Computed values

## Sc6Cu16Al7 in Fm-3m, interstitial H
DFT (r2SCAN) results
binding energy of one added H atom: 1.11 eV
volume that one added H atom takes up: -3.2 Å³
change of the cell's net moment with one H atom added: -1.12 μB

## B4MnMo2 in Immm, H_i
DFT (r2SCAN) results
binding energy of one added H atom: -1.36 eV
volume that one added H atom takes up: 2.8 Å³
change of the cell's net moment with one H atom added: 0.30 μB

## Al8Cu4U in I4/mmm, H_i
DFT (r2SCAN) results
binding energy of one added H atom: -0.57 eV
volume that one added H atom takes up: 1.6 Å³
change of the cell's net moment with one H atom added: 0.04 μB

## CdEuPd in Pnma, H_i
DFT (r2SCAN) results
binding energy of one added H atom: 0.20 eV
volume that one added H atom takes up: 3.6 Å³
change of the cell's net moment with one H atom added: 0.07 μB

## PrZrN2 in R-3m, interstitial H
DFT (r2SCAN) results
remark: 4f moments left out
binding energy of one added H atom: -0.62 eV
volume that one added H atom takes up: 3.5 Å³
change of the cell's net moment with one H atom added: 0.00 μB

## AgAl3Pr in I4mm, H_i
DFT (r2SCAN) results
remark: 4f moments left out
binding energy of one added H atom: -0.31 eV
volume that one added H atom takes up: 2.1 Å³
change of the cell's net moment with one H atom added: 0.00 μB

## CoGa5Ti in P4/mmm, H_i
BEEF-vdW results
binding energy of one added H atom: -1.00 eV
volume that one added H atom takes up: 3.6 Å³
change of the cell's net moment with one H atom added: 0.00 μB

## InNi2Tb5 in I4/mcm, H_i
DFT (r2SCAN) results
binding energy of one added H atom: 1.20 eV
volume that one added H atom takes up: 0.7 Å³